Zr3PN in Cmcm, no. 63 was studied in r2SCAN, where its elastic constant (C11) equals 311 GPa, its elastic constant (C12) equals 123 GPa, its elastic constant (C13) equals 114 GPa, its elastic constant (C22) equals 251 GPa, its elastic constant (C23) equals 118 GPa and its elastic constant (C33) equals 353 GPa.